DFT-r2SCAN gives intermetallic Cu$_4$Zn$_3$Al (I4/mmm, no. 139) a calculated E$_{gap}$ of 0.00 eV.
DFT-HSE06 gives the thallium holmium telluride TlHoTe$_2$ (R$\bar{3}$m, no. 166) (remark: 4f levels left out) a calculated E$_{gap}$ of 0.96 eV.
DFT-HSE06 gives the lithium osmium fluoride LiOsF$_6$ (R$\bar{3}$, no. 148) a calculated E$_{gap}$ of 3.60 eV.
DFT-r2SCAN predicts that RbPu4O12 (C2/m) has a calculated E$_{gap}$ of 0.21 eV.
DFT-HSE06 predicts that the palladium uranium selenide PdUSe$_4$ (P2/m, no. 10) has a calculated E$_{gap}$ of 0.17 eV.
DFT-HSE06 predicts that the gallium molybdenum selenide GaMo$_4$Se$_8$ (Imm2, no. 44) has a calculated E$_{gap}$ of 0.90 eV.
DFT-HSE06 gives C$_{14}$H$_{16}$N$_6$NiO$_4$S$_2$ (P$\bar{1}$, no. 2) a calculated E$_{gap}$ of 4.00 eV.
DFT-HSE06 gives ordered RbZnAs$_{0.5}$P$_{0.5}$ (P$\bar{6}$m2, no. 187) a calculated E$_{gap}$ of 1.18 eV.
DFT-HSE06 predicts that intermetallic YNbPd$_2$Sn$_2$ (Pmn2$_1$, no. 31) has a calculated E$_{gap}$ of 0.56 eV.
DFT-HSE06 gives LiCa$_2$NS (P4/mmm, no. 123) a calculated E$_{gap}$ of 2.09 eV.
r2SCAN+rVV10 gives Cs2AmBr6 (P-3m1) a calculated E$_{gap}$ of 0.17 eV.
DFT-HSE06 predicts that K2AgAsBr6 (R-3) has a calculated E$_{gap}$ of 1.91 eV.
DFT-r2SCAN gives intermetallic HfRh$_4$Ga$_3$ (P4/mmm, no. 123) a calculated E$_{gap}$ of 0.00 eV.
DFT-r2SCAN predicts that Na10YbSn12 (I-43m) has a calculated E$_{gap}$ of 0.55 eV.
DFT-r2SCAN gives intermetallic La$_2$PdAu$_4$Ga$_3$ (P$\bar{4}$m2, no. 115) a calculated E$_{gap}$ of 0.00 eV.
DFT-HSE06 gives the lithium copper indium fluoride Li$_2$CuInF$_8$ (Cmmm, no. 65) a calculated E$_{gap}$ of 3.59 eV.